Calculated properties

Within r2SCAN+rVV10, trigonal ordered Hg1.5Cd1.5SbBr3 (P-3m1, trigonal) is found to have a nearest-neighbour bond length d(Hg–Sb) of 2.67 angstrom and a nearest-neighbour bond length d(Cd–Br) of 2.70 angstrom.
Within DFT-r2SCAN, CaMgPd2Ge2 (P-3m1) is found to have a ΔEf of -0.69 eV/atom.
monoclinic Sr3Ce2ZrP6 (C2/m, monoclinic) was studied in r2SCAN+rVV10, where its density of states effective mass for electrons equals 2.1 mₑ, its CB effective density of states at room temperature equals 7.6e+19 cm⁻³, its gap to the next-higher conduction band equals 0.02 eV, its hole effective mass equals 0.90 mₑ, its hole DOS effective mass equals 1.5 mₑ and its hole effective density of states (Nv) at room temperature equals 4.7e+19 cm⁻³.
monoclinic FrPu2Cl6 (C2/m, monoclinic) was studied in r2SCAN+rVV10 shifted to the HSE06 gap, where its calculated optical absorption onset relative to Eg equals 0.01 eV, its photon energy at which the direct absorption coefficient reaches 10 μm⁻¹ equals 0.64 eV and its direct absorption coefficient at 589 nm equals 0.76 per μm.
trigonal Fr3As2Br9 (P-3m1, trigonal) was studied in r2SCAN+rVV10, where its average volume of francium atoms by Bader partitioning equals 41.2 Å³, its average volume of arsenic atoms by Bader partitioning equals 16.1 Å³ and its average volume of bromine atoms by Bader partitioning equals 36.5 Å³.
Within r2SCAN shifted to the HSE06 gap, monoclinic KNa2POS3 (Cm, monoclinic) is found to have a n∞ of 1.85, a high-frequency dielectric constant of 3.42, a refractive index at 589 nm of 1.89, an optical anisotropy Δn in the long-wavelength limit of 0.114, a birefringence (λ = 589 nm) of 0.131 and an Abbe's number of 28.
Within DFT-r2SCAN, tetragonal BiSc2O2 (I4/mmm, tetragonal) is found to have a Bi 6s orbital occupancy per atom of 1.8, a centre of gravity of the occupied Bi 6s states with respect to the Fermi energy of -11.02 eV, a Bi 6p orbital occupancy per atom of 3.8, a centre of gravity of the occupied Bi 6p states with respect to the Fermi energy of -2.47 eV, a Sc 3d orbital occupancy per atom of 1.3 and a centre of gravity of the occupied Sc 3d states with respect to the Fermi energy of -5.04 eV.
Within DFT-r2SCAN, VMo5B4 (P4/m) is found to have a V 3d orbital occupancy per atom of 3.8, a centre of gravity of the occupied V 3d states with respect to the Fermi energy of -2.44 eV, a Mo 4d orbital occupancy per atom of 5.1, a centre of gravity of the occupied Mo 4d states with respect to the Fermi energy of -3.65 eV, a B 2p orbital occupancy per atom of 2.5 and a centre of gravity of the occupied B 2p states with respect to the Fermi energy of -4.66 eV.